Computed values

Q: What does PBE give for T′-type La3Ni2O6?
A: The magnetic moment per atom is 0.09 μ_B/atom.

Task: estimate the r2SCAN+U result for MgMn(BO3)2 [R-3].
Answer: magnetic moment per atom 0.00 μ_B/atom

Q: What does r2SCAN give for Zr3Pt4Sb4 [I-42m]?
A: The magnetic moment per atom is 0.00 μ_B/atom.

Q: What does r2SCAN+U give for Fe9Ge3O16 [Pm]?
A: The magnetic moment per atom is 0.00 μ_B/atom.

Q: What does r2SCAN give for Y4IrGa12 [Im-3m, No. 229]?
A: The magnetic moment per atom is 0.00 μ_B/atom.

Q: What does r2SCAN give for WMnSb [F-43m, No. 216]?
A: The magnetic moment per atom is 0.00 μ_B/atom.

Task: estimate the r2SCAN+U result for SrFe2O4 [Cm].
Answer: magnetic moment per atom 0.00 μ_B/atom

Q: What does r2SCAN give for Y2Si2O7 [P21/m]?
A: The magnetic moment per atom is 0.00 μ_B/atom.